DFT results

We ran HSE06 on r²SCAN geometries on an O atom (bonded to 2 In, 1 Ga and 1 Zn; 3.11 Å from the defect) at an O vacancy (charge +2; the missing O was bonded to 2 In and 2 Zn; nearest metals In at 2.0 Å, Zn at 2.5 Å, In at 2.6 Å, Zn at 3.1 Å and Zn at 3.3 Å) in low-density a-InGaZnO4 (ρ = 5.53 g/cm³) (remark: such values missed their lab check; a learned potential made the glass; includes a lasting rearrangement of the glass) and found that its nuclear quadrupole coupling constant C_Q of ¹⁷O is -3.35 MHz.